DFT results

Within transition-state theory on r2SCAN+rVV10, the reaction Si-C + CH3OH → Si-OCH3 + H-C of one molecule with one Si-C bond in organosilicate glass (SiCOH) with CH2 as a quarter of its bridges (modelled as Si32C16O48H32) (at one 1.86 Å bond picked for a low transition state, with the attacked Si bonded to 3 O and 1 C, and the leaving C to 2 H and 2 Si at angles of 108°, 111° and 114° to the bond) (remark: not checked against measurements; the glass is a bond-switching model; no tunnelling or back reaction) is found to have a base-10 logarithm of the ZPE-inclusive rate prefactor in s⁻¹ at 900 °C of 13.1.